Calculated properties

Formula  Case  Theory  Remark  Effective coordination number of Cl  Mean bond length of Cl [Å]
tetragonal (P42/nmc) ZrO2:La,Cl with La at a cation-site fraction of 3.12% and Cl at an anion-site fraction of 1.56%  zero external stress, random alloy modelled by one Zr31LaO63Cl SQS  r²SCAN+rVV10  the tetragonal cell is distorted, and is tetragonal only on average  3.8  2.574